Simulation summary

| compound | case | method | remark | minimum energy thermochemically required for the reaction at 0 K [eV] |
|---|---|---|---|---|
| NH2⁺ + TaO(NH2) + 2e⁻ fragmentation channel of gas-phase TaO(NH2)2 under electron impact | - | ωB97M-V//ωB97X-D3(BJ) | not checked against measurements; spin-contaminated | 15.72 |
| gas-phase dissociative electron attachment e⁻ + Et2S2 → CH3CH2SSCH2 + CH3⁻ | parent molecule: diethyl disulfide | ωB97M-V//ωB97X-D3(BJ) | not checked against measurements | 3.52 |
| gas-phase ion-pair formation e⁻ + SiCl(OEt) → SiCl⁻ + OEt⁺ (rearranged) + e⁻ | - | PBE0-D3(BJ)//ωB97X-D3(BJ) | not checked against measurements | 9.65 |
| gas-phase electron-impact dissociative ionization BaCl + e⁻ → Cl⁺ + Ba + 2e⁻ | - | r2SCAN-D4//ωB97X-D3(BJ) | not checked against measurements | 18.07 |
| gas-phase dissociative electron attachment e⁻ + GeH3Et → GeH3 + C2H5⁻ | - | r2SCAN-D4//ωB97X-D3(BJ) | not checked against measurements | 3.32 |
| gas-phase ion-pair formation e⁻ + GaCl(NMe2) → GaCl⁻ + NMe2⁺ + e⁻ | - | r2SCAN-D4//ωB97X-D3(BJ) | not checked against measurements; a ground state's spin is unsure; the ion is taken intact, though it has a lower isomer | 9.13 |
| gas-phase dissociative electron attachment e⁻ + SeCl(OEt) → Se(OEt) + Cl⁻ | - | ωB97M-V//ωB97X-D3(BJ) | not checked against measurements | -0.94 |
| fragmentation of gaseous Fe(CO) into Fe⁻ and CO upon electron attachment | - | PBE0-D3(BJ)//ωB97X-D3(BJ) | not checked against measurements; a ground state's spin is unsure; the neutral has a lower form | 0.32 |
| gas-phase dissociative electron attachment e⁻ + cyclohexanone → C6H9O (SMILES O=C1[CH]CCCC1) + H⁻ | - | ωB97M-V//ωB97X-D3(BJ) | not checked against measurements | 3.06 |
| the gas-phase ion-pair formation e⁻ + Pb(OH)4 → Pb(OH)3⁺ + OH⁻ + e⁻ | - | r2SCAN-D4//ωB97X-D3(BJ) | not checked against measurements | 9.46 |
| the gas-phase ion-pair formation e⁻ + SeH(NMe2) → SeH⁻ + NMe2⁺ + e⁻ | - | r2SCAN-D4//ωB97X-D3(BJ) | not checked against measurements; a ground state's spin is unsure; the ion is taken intact, though it has a lower isomer | 8.31 |
| gas-phase ion-pair formation e⁻ + SnCl2(NEtMe) → SnCl2⁻ + NEtMe⁺ (rearranged) + e⁻ | - | ωB97M-V//ωB97X-D3(BJ) | not checked against measurements | 4.63 |
| polar dissociation of an isolated RuOF4 molecule to RuF4⁻ and O⁺ by electron impact | - | PBE0-D3(BJ)//ωB97X-D3(BJ) | not checked against measurements | 12.76 |
| the gas-phase dissociative ionization e⁻ + P(OEt)2 → P(OEt)⁺ + OEt + 2 e⁻ | - | B2GP-PLYP-D3(BJ)//ωB97X-D3(BJ) | not checked against measurements; a structure keeps a stray imaginary mode | 11.22 |
| gas-phase DEA reaction MoOF + e⁻ → MoF⁻ + O | - | r2SCAN-D4//ωB97X-D3(BJ) | not checked against measurements; a ground state's spin is unsure | 5.90 |
| CO⁺ + Ir(SiH3)(CO)2 + 2e⁻ fragmentation channel of gas-phase Ir(SiH3)(CO)3 under electron impact | - | r2SCAN-D4//ωB97X-D3(BJ) | not checked against measurements | 15.74 |
| the gas-phase dissociative ionization e⁻ + SbH2(tBu) → SbH2⁺ + tBu + 2 e⁻ | - | r2SCAN-D4//ωB97X-D3(BJ) | not checked against measurements | 10.64 |
| gas-phase dissociative ionization e⁻ + GaMe3(NMe3) → GaMe3 + NMe3⁺ + 2 e⁻ | - | B2GP-PLYP-D3(BJ)//ωB97X-D3(BJ) | not checked against measurements | 8.65 |
| gas-phase dissociative ionization e⁻ + Si(NMe2)3(OH) → Si(NMe2)2(OH) + NMe2⁺ + 2 e⁻ | - | PBE0-D3(BJ)//ωB97X-D3(BJ) | not checked against measurements; a ground state's spin is unsure; the ion is taken intact, though it has a lower isomer | 12.72 |
| gas-phase electron–NbOF2 collision process yielding the NbF2⁺ fragment ion, a neutral O atom and 2 free electrons | - | PBE0-D3(BJ)//ωB97X-D3(BJ) | not checked against measurements | 15.14 |
| the gas-phase dissociative electron attachment e⁻ + GeH3Ph → GeH2Ph⁻ + H | - | CCSD(T)//ωB97X-D3(BJ) | not checked against measurements | 1.78 |
| the gas-phase dissociative ionization e⁻ + CoCl(CO)2 → CoCl(CO) + CO⁺ + 2 e⁻ | - | ωB97M-V//ωB97X-D3(BJ) | not checked against measurements | 15.04 |
| gas-phase dissociative ionization e⁻ + Cu(nacnac)(NH3) → Cu(nacnac)⁺ + NH3 + 2 e⁻ | nacnac: N,N'-dimethyl-2,4-pentanediiminato | r2SCAN-D4//ωB97X-D3(BJ) | not checked against measurements | 7.44 |
| gas-phase dissociative electron attachment e⁻ + GeCp(OH) → GeCp⁻ (rearranged) + OH | - | ωB97M-V//ωB97X-D3(BJ) | not checked against measurements | 3.75 |